Calculated properties

| Compound | System | Method | Remark | d(Mo_ads–Al_surf), shortest [angstrom] | d(N_ads–Al_surf), shortest [angstrom] | d(Cl_ads–Al_surf), shortest [angstrom] | Largest C-C bond length inside the adsorbate [angstrom] | max. Mo-N bond length (adsorbate) [angstrom] | max. C-N bond length (adsorbate) [angstrom] |
|---|---|---|---|---|---|---|---|---|---|
| Mo((CH3)3CN)2Cl2 adsorbed on Mo(110) precovered with 14.3 Al per nm² | A = 1.75 nm² | rev-vdW-DF2 | an adsorbed state may be short-lived; it may split as it lands | 2.49 | 1.96 | 2.33 | 1.54 | 2.13 | 1.53 |